Calculated properties

compound	space group	system	theory	average DOS within approximately ±0.2 eV of the Fermi level [states/eV per atom]
Ag$_3$Ti$_4$	I4/mmm, #139	(110) facet, film thickness 10.2 Å	r²SCAN+rVV10	1.165
CoGe	Pnma	(001) surface, 9.1 Å film	hybrid DFT (HSE06)	0.417